First-principles data

Compound & Symmetry & System & Theory & Remark & Result \\
\hline
amorphous gallium-zinc oxide (1:2 Ga:Zn) & - & H atom (neighbours Ga at 1.64 Å (which has 3 O), Zn at 1.94 Å (3 O); nearest O at 2.82 and 2.85 Å) at an O vacancy holding one H (charge +1; as H on metal; the missing O was bonded to 1 Ga and 3 Zn; nearest metals Ga at 1.8 Å, Zn at 2.0 Å, Zn at 2.3 Å, Zn at 3.1 Å and Ga at 3.4 Å) & LAK on r2SCAN geometries & such values missed their lab check, which had only other elements; a learned potential made the glass; includes a lasting rearrangement of the glass & electric quadrupole coupling constant C_Q of the ²H nucleus 0.067 MHz; EFG asymmetry parameter η 0.23 \\
pentatitanium trisilicide (Ti5Si3) & P6_3/mcm, No. 193 & vacancy-mediated vanadium diffusion, on Ti's site, paired with a vacancy of Ti & optB86b-vdW on r2SCAN geometries & the same calculation in r2SCAN missed its lab check & activation energy of diffusion at a fixed vacancy concentration 3.00 eV \\
clean TiN(100) surface & - & one impact of a neutral 5 eV O atom, incident along the normal, aimed at a point 0.1 Å from the highest Ti atom, on a line that passes 0.10 Å from Ti 0.2 Å below the top and 0.10 Å from N 2.2 Å below the top, slab at 0 K, at the moment of the greatest force on the projectile & DFT-r2SCAN & not checked against measurements; one trajectory, not a mean & potential energy V (zero for the slab at rest with the projectile far away) 4.37 eV \\
reaction Al(CH3CH(CH2)CH3)2(acac)* → Al(CH3CH(CH2)CH3)2* + acac* on Al/Cu-terminated θ-CuAl2(101) & - & acac: acetylacetonate & rev-vdW-DF2 & - & Al-O bond length in the transition state (breaking bond) 2.48 Å; magnitude of the TS imaginary frequency with the slab atoms held fixed 79 1/cm; total net Bader charge of the adsorbed species in the TS geometry -0.54 e \\
zinc-blende gallium antimonide & F-43m, No. 216 & Bi_{Ga} center, with the pure elements as reservoirs & r2SCAN+rVV10 with HSE06 band edges & an unsure finite-size correction; not checked against measurements & defect formation energy with EF halfway between the VBM and CBM 1.93 eV; thermodynamically stable charge state at EF = E_VBM + Eg/2 1 e \\
baddeleyite-type hafnium oxide & - & (Va_{O}–Ca_{Hf}) defect complex, on the O site with 3 Hf neighbours at a mean 2.08 Å, net spin 0 μB at charge +2 and 1 μB at charge +1, in a metastable form at charge +1 & DFT-r2SCAN & one charge is never the lowest (negative U) & mass-weighted structural difference ΔQ = (Σ mi ΔR_i²)^½ between charge states +2 and +1 6.39 amu^½ Å; largest atomic displacement between the +2 and +1 charge states 1.24 Å \\
freestanding ZrO2 membrane with (010) faces and 6 cation layers, derived from the antipolar orthorhombic Pbca polymorph & - & indexed on a 10.1 × 5.3 × 5.1 Å cell, with 2 HF taken up on each face per 51 Å² cell & LDA on r2SCAN+rVV10 geometries & not checked against measurements; the bare film is only metastable & total-energy change on adsorption per HF added to the pristine slab (negative if stabilizing) -2.706 eV \\
CH3CCH adsorbed on Rh(100) & - & - & detailed balance with unit sticking on RPBE//rev-vdW-DF2 & the same calculation in rev-vdW-DF2 missed its lab check on binding energies & desorption rate constant at 200 °C, log10(k/s⁻¹) -6.8; desorption rate constant at 300 °C, log10(k/s⁻¹) -2.6; desorption rate constant at 400 °C, log10(k/s⁻¹) 0.3 \\
free-standing ZrO2 slab (parent phase: tetragonal P42/nmc, orientation: (101), cation layers: 6) & - & indexed on a 3.6 × 3.6 × 5.2 Å cell, bare, doped with 1 Ce for Zr per 45 Å² cell, dopants in the outermost cation layer & r2SCAN+rVV10 & not checked against measurements & mean doping-induced bond-vector change in cation layer 1 from the dopant-side face 0.17 Å; mean doping-induced bond-vector change in cation layer 2 from the dopant-side face 0.03 Å; mean doping-induced bond-vector change in cation layer 3 from the dopant-side face 0.01 Å; mean doping-induced bond-vector change in cation layer 4 from the dopant-side face 0.01 Å; mean doping-induced bond-vector change in cation layer 5 from the dopant-side face 0.01 Å; mean doping-induced bond-vector change in cation layer 6 from the dopant-side face 0.04 Å \\
gas-phase silylation TaH3Cp2 + SiH4 → TaH3(SiH3)Cp + CpH & - & - & transition-state theory with Eckart tunneling on PBE0-D3(BJ)//ωB97X-D3(BJ) & not checked against measurements & log₁₀ of the second-order rate constant (cm³ molecule⁻¹ s⁻¹) in the infinite-pressure limit at 100 °C -42.3; log₁₀ of the second-order rate constant (cm³ molecule⁻¹ s⁻¹) in the infinite-pressure limit at 200 °C -34.6; log₁₀ of the second-order rate constant (cm³ molecule⁻¹ s⁻¹) in the infinite-pressure limit at 300 °C -30.1; log₁₀ of the second-order rate constant (cm³ molecule⁻¹ s⁻¹) in the infinite-pressure limit at 400 °C -27.5 \\
encounter complex for gas-phase conversion of AlH(CH3)Cl and AlH3 into AlH2Cl and AlH2(CH3) by ligand exchange & - & singlet & ωB97X-D3(BJ) & - & entropy relative to the separated reactants at 298 K and 1 bar -152.7 J/(mol K); Al-Al bond length, additional bond between the reaction partners 2.58 Å; bond order from Mayer analysis of the extra Al···Al contact between the two reacting species 0.37; H···Al separation in the additional bonding contact between the reactants 1.73 Å; Mayer bond order of the extra hydrogen–aluminum bond connecting the two reactant fragments 0.47; overall charge on the first reactant's atoms by Hirshfeld (stockholder) partitioning 0.00 e \\
interstitial H in amorphous In-Ga-Mg oxide (In:Ga:Mg = 1:1:1) & - & 154-atom sample no. 2 & HSE06 + transition-state theory with r2SCAN prefactors & a learned potential made the glass; the activation energy is too high, to judge by measurements on In-Ga-Zn oxides & common logarithm of the defect's diffusion coefficient in cm² s⁻¹, charge state +1, 100 °C -15.1; common logarithm of the defect's diffusion coefficient in cm² s⁻¹, charge state +1, 200 °C -12.5; common logarithm of the defect's diffusion coefficient in cm² s⁻¹, charge state +1, 300 °C -10.8; common logarithm of the defect's diffusion coefficient in cm² s⁻¹, charge state +1, 400 °C -9.7 \\
α-cristobalite SiO2(101) surface with 2.4 OSi(CH3)3 and 2.4 OH groups per nm² & - & intact adsorbed 3-hexyne, coverage 0.61 per nm² & r2SCAN on r2SCAN+rVV10 geometries & one of several forms of this termination; at best metastable, as a reacted form is lower & adsorption-induced vacuum level shift ΔE_vac (relative to the surface without adsorbate) -0.12 eV \\
clean (100) surface of tungsten & - & one impact of a neutral 25 eV He atom, incident along the normal, on a line that passes 1.16 Å from W at the top and 1.63 Å from W at the top, slab at 0 K, at the moment of the greatest force on the projectile & r2SCAN+rVV10 on r2SCAN geometries & not checked against measurements; one trajectory, not a mean & potential energy V (zero for the slab at rest with the projectile far away) 22.15 eV \\
perovskite SrZrO3 with 1 La and 1 K co-substituted on the Sr site in 8 formula units & - & lowest arrangement found, stress-free, space group Pm, pseudocubic axes a ≤ b ≤ c & r2SCAN+rVV10 & not checked against measurements; includes local shifts around the defects & average Zr polar off-centering along a 0.000 Å; mean polar off-centring of zirconium along the b axis 0.009 Å; average Zr polar off-centering along c 0.018 Å \\
zinc-blende GaP & F-43m & interstitial P, net spin 0 μB at charge +1 and 1 μB at charge 0, in a metastable form at charge 0 & DFT-r2SCAN & such values missed their lab check & FWHM at 0 K of the luminescence from hole capture by a centre of charge 0 0.21 eV \\